Simulation summary

formula; case; theory; remark; energy relative to AbBcBbA BaAcAaB stacking [meV per unit cell]
bilayer of WSiGeN4 (N-Ge-N-W-N-Si-N from the bottom) on WSiGeN4 (N-Si-N-W-N-Ge-N from the bottom) in AbBcBbA CbBaBbC stacking; bottom-up stacking notation, uppercase anions; HSE06-D3(BJ) on r²SCAN+rVV10 geometries; "not checked against measurements; sensitive to the layer spacing, which this method didn't relax"; 52.35